We ran PET-MAD corrected by r²SCAN, by classical dynamics on Cu$_{2}$HfS$_{3}$ (P31c, trigonal) (element: Cu, temperature: 600, vacancies: 0) (remark: from a line fitted to a curved Arrhenius plot) and found that its activation energy for Cu diffusion in the perfect crystal from MD with a DFT-corrected potential is 0.72 eV.
We ran PET-MAD corrected by r²SCAN, by classical dynamics on Cu$_{7}$Zr$_{16}$N$_{16}$Se$_{12}$ (Pm, monoclinic) and found that its activation energy for Cu diffusion in the perfect crystal from MD with a DFT-corrected potential is 0.17 eV and its log₁₀ D*_Cu (600 K, perfect crystal, value or upper limit) is -5.22 log₁₀ of cm²/s.